First-principles data

1. SnSi2P3 (space group P4/m): r²SCAN, with faces that a learned potential relaxed and DFT didn't formation energy of a 5 nm particle, from slabs that a learned potential relaxed and DFT didn't 0.054 eV per atom
2. NaCuS (space group P213): PBEsol, with faces that a learned potential relaxed and DFT didn't formation energy of a 5 nm particle, from slabs that a learned potential relaxed and DFT didn't -0.567 eV per atom
3. Ru8Ba3O24 (space group P2/m): r²SCAN, with faces that a learned potential relaxed and DFT didn't formation energy of a 5 nm particle, from slabs that a learned potential relaxed and DFT didn't -1.386 eV per atom
4. ZnNaCsGeP4 (space group I-4), face: (0 0 1): r²SCAN+rVV10, with faces that a learned potential relaxed and DFT didn't formation energy of a 5 nm particle, from slabs that a learned potential relaxed and DFT didn't -0.255 eV per atom
5. RuNdSiF (space group P4/nmm), face: (0 0 1): r²SCAN, with faces that a learned potential relaxed and DFT didn't formation energy of a 5 nm particle, from slabs that a learned potential relaxed and DFT didn't -1.812 eV per atom
6. PdZn2K2O4 (space group P4_2/m): r²SCAN, with faces that a learned potential relaxed and DFT didn't formation energy of a 5 nm particle, from slabs that a learned potential relaxed and DFT didn't -1.219 eV per atom
7. In5As3Te2 (space group P3m1): r²SCAN+rVV10, with faces that a learned potential relaxed and DFT didn't formation energy of a 5 nm particle, from slabs that a learned potential relaxed and DFT didn't -0.213 eV per atom
8. Ga5Fe28Te8 (space group P4/m): r²SCAN, with faces that a learned potential relaxed and DFT didn't formation energy of a 5 nm particle, from slabs that a learned potential relaxed and DFT didn't 0.128 eV per atom
9. Ge5Te2 (space group P-3m1): r²SCAN+rVV10, with faces that a learned potential relaxed and DFT didn't formation energy of a 5 nm particle, from slabs that a learned potential relaxed and DFT didn't 0.158 eV per atom
10. KSnSiP2 (space group C2/m): r²SCAN+rVV10, with faces that a learned potential relaxed and DFT didn't formation energy of a 5 nm particle, from slabs that a learned potential relaxed and DFT didn't -0.279 eV per atom
11. Sn3Al2Zn3As8 (space group I-43m): r²SCAN+rVV10, with faces that a learned potential relaxed and DFT didn't formation energy of a 5 nm particle, from slabs that a learned potential relaxed and DFT didn't -0.142 eV per atom
12. Cu2KAsSe4 (space group I-42m): r²SCAN+rVV10, with faces that a learned potential relaxed and DFT didn't formation energy of a 5 nm particle, from slabs that a learned potential relaxed and DFT didn't -0.318 eV per atom